Computed values

Within PBE0, C15 TaV2 (space group Fd-3m, No. 227) is found to have a net magnetization of 0.00 μ_B/atom. Within r²SCANh, B1 samarium monotelluride (4f electrons in the valence) is found to have an atomic volume of 36.0 A^3/atom.